First-principles data

Task: estimate the rev-vdW-DF2 result for the band of the Si-N stretch of NH2 bonded to Si (mixed with the motion of the slab's own bonds; 2 modes per cell) at the reacting site before the step N-H* + SiMe3(NMe2) → N-SiMe2(NMe2)* + CH4 on β-Si3N4(0001) with 6.0 NH2 and 6.0 NH per nm² (1.5 nm² cell).
Answer: mean length of the stretching bonds 1.741 Å

Task: estimate the LDA on PBEsol geometries result for randomly placed Si vacancies in NiSi (space group Pnma) (12.0 per 100 lattice sites, or 24% of the Si sites) (remark: the lattice partly rebuilt itself on relaxing; a cell changed shape, which a film might not allow).
Answer: density of states at the Fermi level 0.38 states/(eV atom)

Task: estimate the transition-state theory on rev-vdW-DF2//r2SCAN+rVV10 result for the etch step H(g) → H (on its neighbour Si), with none of the surface's bonds parted (the first reaction of H• near the Si-Si back bond of (*Si)3SiCl) on Cl-terminated Si(111) with one Cl per top-layer Si atom (surface unit cell of 1.15 nm²) (remark: r2SCAN+rVV10 missed its lab check on barriers; another bond may react more easily; semilocal DFT tends to lower or remove radicals' barriers; the saddle may be that of another motion).
Answer: log10 of the rate of crossing the barrier in s⁻¹ (from the gas at 1 Torr, per free site, 25 °C) 2.7, log10 of the rate of crossing the barrier in s⁻¹ (from the gas at 1 Torr, per free site, 250 °C) 3.7 and log10 of the rate of crossing the barrier in s⁻¹ (from the gas at 1 Torr, per free site, 600 °C) 4.3

Task: estimate the ωB97X-D3(BJ) result for the addition channel of the gas-phase MoOCl4 + HCl reaction leading to Mo(OH)Cl5.
Answer: activation entropy at 298 K and 1 bar (from separated reactants, singlet path) -143.4 J/(mol K) and zero-point contribution to the activation enthalpy (from separated reactants, singlet path) 0.1 kJ/mol

Q: What does ωB97X-D3(BJ) give for the reactant complex of the gas-phase addition MoOCl3 + NH3 → Mo(NH2)(OH)Cl3 (doublet)?
A: The entropy at 298 K and 1 bar relative to the separated reactants is -156.6 J/(mol K), the total Hirshfeld charge on the first reactant's atoms is -0.28 e and the net spin population on the first reactant's atoms is 0.99.

Task: estimate the HSE06 ΔSCF on r2SCAN geometries result for an In atom (with a share of the trapped electrons; neighbours O at 2.07, 2.10 and 2.11 Å; nearest metal In at 2.86 Å; 4.0 Å from the defect) at an O vacancy holding one H (charge -1; as H on metal; the missing O was bonded to 1 In and 2 Ga; nearest metals Ga at 1.9 Å, In at 2.0 Å, Ga at 2.7 Å, Zn at 3.1 Å and Zn at 3.3 Å) in amorphous In-Ga-Zn oxide (In:Ga:Zn = 2:1:1) (remark: not checked against measurements; a learned potential made the glass; it may ionize in a larger cell; metals trap two of the electrons, and in HSE06 such forms are almost never as stable as charge +1; without the cell's charged background, about 0.2 eV higher per unit of positive charge).
Answer: core-level In 3d binding-energy shift (relative to its element's mean in the defect-free film) -0.56 eV

Q: What does RPBE give for Zr (hcp) bicrystal with a (11-22) symmetric tilt boundary, rotation axis [1-100] (remark: the same calculation in r2SCAN missed its lab check; a lower structure may exist; the boundary is a wide layer; sensitive to the k-points)?
A: The grain boundary energy is 0.237 J/m².

Task: estimate the DFT (r2SCAN) result for H in an interstitial site at the intrinsic (111) stacking fault in GaSb (space group F-43m) (net charge +1 e) (remark: not checked against measurements).
Answer: segregation energy (on the lowest site in the fault, negative if bound, from the side of the polar fault on which the guest's energy is lower) -0.040 eV

Task: estimate the HSE06 on r2SCAN geometries result for an O atom (neighbours Ga at 1.92 Å (which has 3 O), Zn at 1.93 Å (3 O), Zn at 1.94 Å (4 O), Zn at 2.08 Å (4 O); 2.83 Å from the defect) at an O vacancy (charge 0; the missing O was bonded to 2 Ga and 1 Zn; nearest metals Ga at 1.5 Å, Ga at 1.6 Å, Zn at 1.9 Å, Zn at 3.1 Å and Ga at 3.7 Å) in amorphous InGaZnO4 with a low mass density of 5.24 g cm⁻³ (remark: such values missed their lab check; a learned potential made the glass).
Answer: quadrupole coupling C_Q of ¹⁷O 2.81 MHz and field-gradient asymmetry η 0.77

Q: What does PBEsol on r2SCAN+rVV10 geometries give for an isolated slab with 6 metal-atom layers built from bulk ferroelectric Pca21 ZrO2 in the (100) orientation (polarization along c, NH3 adsorbed on both sides, 2 per side per 26 Å² surface cell) (remark: not checked against measurements)?
A: The surface energy (mean of both faces, relative to the crystal and free NH3 at 0 K) is 0.41 J/m2, the energy relative to the bulk monoclinic (P21/c) phase and free NH3 at 0 K is 162.0 meV per cation, the energy of the crystal that it was cut from relative to the bulk monoclinic (P21/c) phase is 52.3 meV per cation and the energy change from the bare film (per NH3 taken up, negative if favorable) is -0.841 eV.

Task: estimate the rev-vdW-DF2 on r2SCAN+rVV10 geometries result for one triplet O2 molecule in Si40O40N18C10H14 model of amorphous SiOCN with 11 at.% hydrogen (site of lowest insertion energy in one supercell, nearest atom of the unperturbed glass 3.26 Å from its center, tightest contact O–H 2.99 Å) (remark: not checked against measurements; the glass is a bond-switching model; the search can miss sites where the gas takes an electron or reacts).
Answer: solution energy (from the free gas, negative if bound) -0.30 eV

Q: What does binary-encounter-Bethe (BEB) theory on Hartree-Fock orbitals with an ωB97M-V threshold give for gaseous WCl5(NCMe) (name: (acetonitrile)pentachlorotungsten) (remark: not checked against measurements; its ionization threshold is unsure; Hartree-Fock's electronic state may differ from DFT's)?
A: The total electron-impact ionization cross section at 70 eV is 25.3 Å², the total electron-impact ionization cross section at 100 eV is 24.5 Å², the total electron-impact ionization cross section at 200 eV is 19.3 Å², the total electron-impact ionization cross section at 500 eV is 11.2 Å² and the total electron-impact ionization cross section at 1000 eV is 6.79 Å².

Q: What does PBEsol ΔSCF on r2SCAN+rVV10 geometries give for an N atom (bonded to 2 C and Ti; one of 4 alike) of gaseous tetrakis(dimethylamido)titanium (Ti(NMe2)4) (molecule in isolation)?
A: The core-level N 1s binding energy (from the vacuum level, calibrated to one measured line) is 403.00 eV and the core-level N 1s binding-energy shift (relative to N bonded to 3 H in gaseous NH3) is -2.52 eV.

Q: What does B2GP-PLYP-D3(BJ)//ωB97X-D3(BJ) give for the gas-phase dissociative ionization e⁻ + SiH2(NMe3) → SiH(NMe3)⁺ + H + 2 e⁻ (remark: not checked against measurements)?
A: The thermochemical threshold energy at 0 K is 9.10 eV.

Task: estimate the ωB97M-V//ωB97X-D3(BJ) result for the gas-phase reaction HfCpCl3 + HOSiH2OSiH2OH → Hf(OSiH2OSiH2OH)Cl3 + CpH (second reactant: a molecular model of a pair of neighbouring silanols; surface modeled: silica) (remark: another of the model's groups binds in the highest saddle, which may lie too low).
Answer: Eckart tunneling factor at the highest transition state (100 °C) 2.4, Eckart tunneling factor at the highest transition state (200 °C) 1.8, Eckart tunneling factor at the highest transition state (300 °C) 1.5 and Eckart tunneling factor at the highest transition state (400 °C) 1.4

Task: estimate the DFT (PBEsol) result for interstitial carbon at an asymmetric grain boundary in bcc molybdenum (Σ23, 40.5°, (5 -14 3)∥(-5 -13 6)) (position 78 in the MLIP stability order of 82 sites (most stable = 1), coverage of 0.66 solute atoms per nm²) (remark: not checked against measurements).
Answer: segregation energy from its most stable site in bulk Mo (negative if bound) -0.14 eV

Task: estimate the DFT (r2SCAN) result for C on O's site next to C on O's site in β-Ga2O3 (space group C2/m) (charge -2, on the O site with 3 Ga at 1.84 to 1.94 Å).
Answer: Bader charge of Ga (mean over 4 atoms 2.3 Å from the defect's centre) 1.65 e, Bader charge of Ga (mean over 2 atoms 2.4 Å from the defect's centre) 1.74 e, Bader charge of O (mean over 4 atoms 2.8 Å from the defect's centre) -1.32 e and Bader charge of O (mean over 4 atoms 3.4 Å from the defect's centre) -1.31 e

Q: What does transition-state theory on optB88-vdW//r2SCAN+rVV10 give for the reaction [C4H9O3P]H* + MoOCl4 → [C4H9O3P]MoOCl3* + HCl at a full inhibitor layer of butylphosphonic acid (bound by BuPO3H2 + OH* → PC4H10O3* + H2O; 3.4 per nm²), less one molecule per cell, on OH-terminated amorphous SiO2 (4.1 OH nm⁻²) (1.45 nm² surface unit cell, gas-phase pressure of 10 Pa) (remark: not checked against measurements; from a constrained structure, not a true saddle; one patch of a glass that a learned potential made; the products lie above the transition state; the slab has a lower form; with estimated vibrations)?
A: The Arrhenius activation energy of the reaction from the adsorbed state (400 °C) is 1.34 eV, the log10 of the rate constant of the reaction from the adsorbed state in s⁻¹ (400 °C) is 3.2 and the log10 of the reaction probability per collision (400 °C) is -5.1.

Task: estimate the harmonic transition-state theory on r2SCAN+rVV10//rev-vdW-DF2 result for the reaction TiBr4* + SiH3* → TiBr3* + SiH3Br* on Si-terminated C49-TiSi2(021) (axes a < c < b) (remark: the same calculation in rev-vdW-DF2 missed its lab check on barriers; the surface itself rearranges; the barrier may be too low, as DFT didn't follow the whole path; DFT didn't follow the whole path).
Answer: log10 of the backward rate constant in s⁻¹ (300 °C, per site at unit coverages) 5.4

Task: estimate the hybrid DFT (HSE06) result for the point defect Ta_i in rhombohedral Sb2Te3 (space group R-3m) (remark: a lower state may be missing; a charge may not be stable; a further charge may be stable; this method missed its lab check).
Answer: highest stable charge 3 e and lowest stable charge -1 e

Q: What does one-shot HSE06 on r2SCAN+rVV10 orbitals and geometries give for an isolated TiO2(101) slab of 4 cation layers cleaved from bulk anatase (I41/amd) (2×1 slab, coverage of 2 HCl per 39 Å² on each face) (remark: not checked against measurements; these methods wrongly put other TiO2 phases below rutile)?
A: The energy relative to the bulk rutile (P42/mnm) phase and free HCl at 0 K is -164.9 meV per cation and the energy of the crystal that it was cut from relative to the bulk rutile (P42/mnm) phase is -90.5 meV per cation.

Task: estimate the ωB97M-V//ωB97X-D3(BJ) result for the pre-reaction complex of the gas-phase ligand exchange MoCl4 + SiH2Cl2 → MoHCl3 + SiHCl3 (triplet state) (remark: not checked against measurements).
Answer: enthalpy at 298 K relative to the separated reactants -16.9 kJ/mol

Q: What does r2SCAN on r2SCAN+rVV10 geometries give for an N atom (bonded to 3 C and Al) of intact adsorbed AlH3(NMe3) on clean RuAl(110) surface (surface concentration Γ = 1.00 nm⁻²) (remark: partly dissociated, with a bond stretched by over 18%; the hole is probably overscreened in this small cell)?
A: The Bader charge of N (with the core hole, counting its charge) is -1.20 e and the adsorbate's gain of Bader electrons with the core hole (which overstates the charge transfer) is 0.39.

Q: What does binary-encounter-Bethe (BEB) theory on Hartree-Fock orbitals with an ωB97M-V threshold give for gaseous PI (name: phosphorus monoiodide) (remark: not checked against measurements)?
A: The electron-impact ionization rate coefficient (Maxwellian electrons, kT = 2 eV) is 6.1e-16 m³/s, the electron-impact ionization rate coefficient (Maxwellian electrons, kT = 3 eV) is 4e-15 m³/s, the electron-impact ionization rate coefficient (Maxwellian electrons, kT = 5 eV) is 2.1e-14 m³/s and the electron-impact ionization rate coefficient (Maxwellian electrons, kT = 10 eV) is 8.6e-14 m³/s.